First-principles data

Within r2SCAN, titanium niobium carbide (TiNb3C3) in No. 160 is found to have a density of states within about 0.4 eV of the Fermi level of 0.471 states/eV per atom.